crystal	functional	valence offset (film less substrate) [eV]	conduction offset (film less substrate) [eV]
BaF2(111) (Fm-3m)/PbS(111) (Fm-3m) interface	r²SCAN+rVV10 with HSE06 band edges	-5.39	3.00